Compound, Symmetry, System, Theory, Remark, Average energy to remove all H2 in the random phase approximation [eV per molecule]
orthorhombic BaNiH4, "Cmcm, #63", -, "the RPA on a reaction (on r2SCAN's orbitals, with some energies from r2SCAN)", from its rivals, 0.95
β-KSiH3, Pnma, -, "the RPA on a reaction (on r2SCAN's orbitals, with some energies from r2SCAN)", from its rivals and with the correction of another form of a product, 0.59
hexagonal LiFeAlH6, "P63, #173", -, the RPA on a reaction (on r2SCAN's orbitals), -, 0.41
hexagonal Li2NbH6, "P-62m, #189", -, "the RPA on a reaction (on r2SCAN's orbitals, with some energies from r2SCAN)", from its rivals, 0.74
trigonal Sr3Ni2H9, "P-3m1, #164", -, "the RPA on a reaction (on r2SCAN's orbitals, with some energies from r2SCAN)", from its rivals, 1.31
LiMgAlH6, R3, reaction: emptying_H2, "the RPA on a reaction (on r2SCAN's orbitals, with some energies from r2SCAN)", from its rivals, 0.65